Crystal & Space group & System & Method & Result \\
\hline
ScNi$_2$Zn & No. 225 & - & r2SCAN & share of sunlight that a flat surface absorbs 37 %; plasmonic quality −ε1/ε2 at 800 nm 0.72; reflectance at 800 nm 65 %; transmittance of daylight through a film 10 nm thick 33 % \\
CaIr$_2$Si$_2$ & No. 139 & wavelength: 800, thickness: 10 & PBEsol & least plasma energy over polarisations 4.15 eV; ratio of the second-greatest to the greatest of the three principal plasma energies 0.81; reflectance at 800 nm 55 %; plasmonic quality −ε1/ε2 at 800 nm 0.00; lightness L* 74; redness a* -4 \\
Ge$_4$Te$_3$I$_2$ & No. 164 & - & r2SCAN+D4 & formation energy -0.10 eV per atom \\
NbMoO$_5$Cl & No. 6 & - & r2SCAN+rVV10 & net magnetic moment 0.00 μB per atom \\
Ca$_3$InN & No. 221 & - & anisotropic Eliashberg theory in r2SCAN & superconducting temperature by anisotropic Eliashberg theory in r2SCAN 0.0 K \\
InSbBr6 & C2 & - & vdW-DF-cx & formation energy -0.70 eV per atom \\
HgCd$_3$P$_2$I$_2$ & No. 4 & temperature: 300 & PET-MAD, anharmonic (SCPH) (on a structure that the potential relaxed and DFT didn't) & lowest static frequency in the superlattice at 300 K by SCPH in a learned potential 19 cm⁻¹; static frequency of the softest mode that doubles the cell at 300 K by SCPH in a learned potential 19 cm⁻¹; static frequency of the lowest optical mode at Γ, if it's polar, at 300 K by SCPH in a learned potential 23 cm⁻¹; anharmonicity σ at 300 K by SCPH in a learned potential 0.29; vibrational free energy at 300 K by SCPH in a learned potential -61.8 meV per atom; temperature from which it is stable by SCPH in a learned potential 0.0 K \\
ThMgNi$_2$Bi$_2$ & No. 115 & - & r2SCAN+rVV10 & volume 22.6 Å³ per atom \\